{"formula": "Al2CaTe4", "sg": "P4/nbm", "xc": "PBEsol", "remark": "without LO-TO splitting", "highest zone-center phonon [cm-1]": 364}
{"formula": "AlIn4As3Sb2", "sg": "Cm", "xc": "PET-MAD-S 1.6 (machine-learned potential)", "remark": "without LO-TO splitting", "highest zone-center phonon [cm-1]": 334}
{"formula": "Al2In3P5", "sg": "C2/m", "xc": "PBEsol", "remark": "without LO-TO splitting", "highest zone-center phonon [cm-1]": 283}
{"formula": "ZrSc2O", "sg": "P63/mmc", "xc": "SevenNet-l3i5 (machine-learned potential)", "remark": "doubtful: it relaxed to a cell whose proportions differ from the given one's by over 8%; without LO-TO splitting", "highest zone-center phonon [cm-1]": 564}
{"formula": "Cu5Au6", "sg": "Immm", "xc": "EAM (force field)", "remark": "without LO-TO splitting", "highest zone-center phonon [cm-1]": 209}
{"formula": "Al2FeMn", "sg": "Fm-3m", "xc": "PBEsol", "remark": "without LO-TO splitting", "highest zone-center phonon [cm-1]": 353}
{"formula": "ZnPt5", "sg": "P4/mmm", "xc": "PET-OMat-S (machine-learned potential)", "remark": "without LO-TO splitting", "highest zone-center phonon [cm-1]": 206}
{"formula": "Al5Co4Rh", "sg": "P4/mmm", "xc": "PBEsol", "remark": "without LO-TO splitting", "highest zone-center phonon [cm-1]": 412}